Crystal & Space group & Theory & Calculated band gap [eV] \\
\hline
Ga₂V₂S₅ & R-3m, rhombohedral & DFT-HSE06 & 1.3 \\
GaTi₃N₄ & P-6m2, hexagonal & DFT-r2SCAN & 0.0 \\
BiTiOsO6 & P21 & DFT-HSE06 & 2.0 \\
BaMnSbSe4 & P21/c & DFT-r2SCAN & 0.0 \\
cubic BaBiO₃ & Fm-3m, cubic & DFT-HSE06 & 0.3 \\
LaTa5N4 & Cmcm & DFT-r2SCAN & 0.0 \\
PbBi₂MgO₈ & Imm2, orthorhombic & DFT-HSE06 & 0.5 \\
Cu₂NiWS₅ & P2₁/m, monoclinic & HSE06+D3 & 0.0 \\
InTi₄N₅ & C2, monoclinic & DFT-r2SCAN & 0.0 \\
Ba₃Nb₂Mo₂O₁₂ & R-3m, rhombohedral & DFT-PBEsol & 0.0 \\
BP₃N₆ & P1, triclinic & DFT-HSE06 & 5.4 \\
Li₄PbO₄ & Cmcm, orthorhombic & DD-RSH-CAM with spin-orbit coupling & 4.7 \\
SrTaO3(SO4) & R-3m & DFT-r2SCAN & 0.0 \\
BeCN₂ & P2₁/c, monoclinic & DFT-HSE06 & 2.8 \\
Zn₆FeGaO₉ & P6₃/mmc, hexagonal & r²SCAN+U & 1.5 \\
SrCuS2O6 & P-1 & DFT-r2SCAN & 0.5 \\